First-principles data

Compound	Case	Method	Remark	Shortest Cu-Cu distance in the cluster [Å]	Shortest bond length to surface Si [Å]	Q_Bader of the cluster [e]	net Hirshfeld spin moment of the cluster [μB]	Energy to detach the cluster from the support with its shape held frozen (positive if bound) [eV]
Cu cluster of 3 atoms on the Si(111) surface, each top Si site bearing a single CH3	lowest flat-lying form	r2SCAN+rVV10	may include a change of the surface itself; an atom lies within the surface; the lowest form lies wholly beneath the top layer; the flat form may be barely stable, or a saddle; the flat form isn't level	2.67	2.34	-0.12	0.0	4.26